Simulation summary

- Ti₃C₂ (P3̄m1), non-spin-polarized: r2SCAN bulk elastic modulus 166 GPa
- Sc₆SeO₁₂ (R3̄): r2SCAN bulk elastic modulus 184 GPa
- Mg5Ni9P7 (P-6): r2SCAN bulk elastic modulus 145 GPa
- MnY₃C₃ (Cmcm): r2SCAN bulk elastic modulus 120 GPa
- MgBa₂AsP (Cmc2₁): r2SCAN bulk elastic modulus 39 GPa
- tetradymite-type Bi₂TeSe₂: r²SCAN+D4 bulk elastic modulus 31 GPa
- ordered MgGeAs₀.₅P₁.₅ (C2): r2SCAN bulk elastic modulus 68 GPa
- Ti3GeO8 (P2/m): r2SCAN bulk elastic modulus 237 GPa
- AlGeTe₃ (P3̄1m): r²SCAN+rVV10 bulk elastic modulus 29 GPa
- ordered In₀.₂₅Al₀.₇₅P (P4̄3m): r²SCAN+rVV10 bulk elastic modulus 86 GPa
- KBaHg6 (P-6m2): r2SCAN bulk elastic modulus 25 GPa
- TiNiAu (I4mm): r2SCAN bulk elastic modulus 182 GPa
- TiSc₃N₄ (Cmmm): r2SCAN bulk elastic modulus 234 GPa
- ZnBaOS (Cmcm): r2SCAN bulk elastic modulus 67 GPa
- WMg₃O₆ (P2₁/c): r2SCAN bulk elastic modulus 155 GPa
- Ga₃ZnTi₄ (Fmmm): r2SCAN bulk elastic modulus 127 GPa